| formula | symmetry | case | theory | result |
|---|---|---|---|---|
| Ca$_{3}$Ag$_{3}$AsP$_{2}$ | P-6, hexagonal | - | DFT (r2SCAN) | a-axis length 7.095 Å; c 4.219 Å; density 5.243 g/cc; mean nearest-neighbour (NN) spacing 2.774 Å |
| RbVBr$_{6}$ | F-43m, cubic | [001] axis strained uniaxially by +4.5% | hybrid DFT (HSE06) | density 3.391 g/cc; mean nearest-neighbour (NN) spacing 2.580 Å; d$_{min}$(V–first shell) 2.414 Å; longest V–X distance (X = first-shell neighbor) 2.431 Å |
| Cu$_{2}$HgSiS$_{2}$TeSe | P1, triclinic | under biaxial strain of -3% in the (001) plane | DFT (r2SCAN) | electron band mass 0.13 m₀ |
| NaHCl$_{2}$ | Pnnm, orthorhombic | [010] axis strained uniaxially by +1.5% | SCAN | calculated lowest direct band-gap energy E$_{dir}$ 6.210 eV |